First-principles data

* gas-phase dissociative ionization e⁻ + SiHEt2 → SiEt2 + H⁺ + 2 e⁻: r2SCAN-D4//ωB97X-D3(BJ) (remark: not checked against measurements) thermodynamic energy threshold E_thr at 0 K 16.64 eV
* the gas-phase dissociative electron attachment e⁻ + iPrCpH → C5H5 (SMILES [C]1=CC=CC1) + iPr⁻, parent molecule: 1-isopropylcyclopentadiene: B2GP-PLYP-D3(BJ)//ωB97X-D3(BJ) (remark: not checked against measurements) thermodynamic energy threshold E_thr at 0 K 4.79 eV
* gas-phase dissociative ionization e⁻ + allyl → CH2=C=CH2 + H⁺ + 2 e⁻, parent molecule: allyl radical: B2GP-PLYP-D3(BJ)//ωB97X-D3(BJ) (remark: not checked against measurements) thermodynamic energy threshold E_thr at 0 K 15.94 eV
* dissociative electron attachment to gas-phase TiCl3Br yielding Cl⁻ and TiCl2Br: PBE0-D3(BJ)//ωB97X-D3(BJ) (remark: not checked against measurements) thermodynamic energy threshold E_thr at 0 K 0.28 eV
* dissociative electron attachment to gas-phase CH2FO yielding H⁻ and HCOF, parent molecule: fluoromethoxy radical: PBE0-D3(BJ)//ωB97X-D3(BJ) (remark: not checked against measurements) thermodynamic energy threshold E_thr at 0 K -0.03 eV
* the gas-phase ion-pair formation e⁻ + NbOBr3 → NbBr3⁺ + O⁻ + e⁻: CCSD(T)//ωB97X-D3(BJ) (remark: not checked against measurements; some of this molecule's thresholds have a large triples correction) thermodynamic energy threshold E_thr at 0 K 13.97 eV
* dissociative electron attachment to gas-phase ReO2H yielding Re(O)H⁻ + O: r2SCAN-D4//ωB97X-D3(BJ) (remark: not checked against measurements; a ground state's spin is unsure) thermodynamic energy threshold E_thr at 0 K 5.79 eV
* the gas-phase dissociative ionization e⁻ + Mo(C2H4)(CO)5 → Mo(CO)5 + C2H4⁺ + 2 e⁻: r2SCAN-D4//ωB97X-D3(BJ) (remark: not checked against measurements) thermodynamic energy threshold E_thr at 0 K 11.36 eV